{"formula": "hexagonal Ti3Cu2Pb3", "sg": "P-62m, hexagonal", "xc": "HSE", "N(E) within ~0.4 eV of EF [states/eV per atom]": 0.485}
{"formula": "trigonal Sc2GeSb2Te7", "sg": "P-3m1, trigonal", "case": "neutral O interstitial, supercell of 36 atoms", "xc": "optB88-vdW", "theoretical width of the largest electronic gap close to EF [eV]": 0.285, "theoretical gap between the highest occupied and lowest unoccupied levels [eV]": 0.285}
{"formula": "monoclinic NiCu2Al", "sg": "Cm, monoclinic", "case": "neutral Cu vacancy defect (next to 3 Al and 9 Cu), supercell of 36 atoms", "xc": "HSE", "N(E) within ~0.4 eV of EF [states/eV per atom]": 0.307}
{"formula": "In5AlAs4Sb2", "sg": "P1", "xc": "HSE", "theoretical width of the largest electronic gap close to EF [eV]": 0.382, "theoretical gap between the highest occupied and lowest unoccupied levels [eV]": 0.382}